First-principles data

Si(111) with every top Si atom bearing a single Br, etch step (*Si)2SiBr2 + HBr(g) → (*Si)SiBr3 + *SiH (HBr breaking the Si-Si back bond; once the site has reacted with 1 HBr), lateral cell area of 1.15 nm²
functional: rev-vdW-DF2//r2SCAN+rVV10
remark: not checked against measurements; includes the strain of a crowded layer
E_ads of the reactant prior to reaction (more negative = stronger binding): -0.23 eV

α-cristobalite SiO₂(101) with single silanols (one OH per surface Si) at 4.9 per nm², reaction O-SiMe2(NMe2)* + H → O-SiMe(NMe2)* + CH4 (ligand's removal by a hydrogen atom; following O-H* + SiMe2(NMe2)2 → O-SiMe2(NMe2)* + HNMe2; the grafted Si is bonded to one O of the surface), 1.63 nm² slab cell
functional: RPBE//r2SCAN+rVV10
remark: not checked against measurements
adsorption energy before reaction, E(adsorbed) − E(separated): 0.05 eV
overall reaction energy, from separated reactants to separated products: -0.94 eV
reaction energy from separated reactants to adsorbed products, before desorption: -0.82 eV
energy required to desorb the gaseous product: -0.12 eV